DFT results

crystal; space group; theory; plasma energy [eV]; rms Fermi velocity ⟨v_F²⟩^(1/2) [×10⁵ m/s]; ρ·λ [×10⁻¹⁶ Ω m²]; minimum plasma frequency [eV]; maximum plasma frequency [eV]; product of resistivity and electron mean free path along the most favourable axis [×10⁻¹⁶ Ω m²]
hexagonal Zr4AlGeC2; #187; r2SCAN; 3.89; 5.31; 17.8; 3.04; 4.25; 15.6